## hydrogen interstitial (H_i) in amorphous In-Nb oxide with In:Nb = 5:1, mean value over the sites
HISS results
remark: a learned potential made the glass; not checked against measurements
lowest one-hop O–O proton transfer barrier, q = +1: 0.73 eV

## hydrogen interstitial defect in amorphous In-Sn-Zn oxide of metal composition In:Sn:Zn = 3:1:2, 3 sites averaged, local shell In1Sn1
HSE results
remark: a learned potential made the glass; not checked against measurements; in r2SCAN it would probably ionise first at some sites; a larger cell would probably lower r2SCAN's barrier at some sites
minimum single-hop migration barrier of H among metal sites, q = -1: 0.52 eV

## an O vacancy in amorphous In-Zn oxide (In:Zn = 5:1), mean over 4 sites with 3 In + 1 Zn around the O site
HSE results
remark: a learned potential made the glass; not checked against measurements
minimum activation energy for a single vacancy jump, charge state +2: 0.67 eV